When Se₂Zr (Fm3̄m, #225) is calculated with SCAN (remark: doubtful: it includes the strain energy of another functional's geometry), the energy relative to the P42/nmc phase is 73.98 meV atom⁻¹.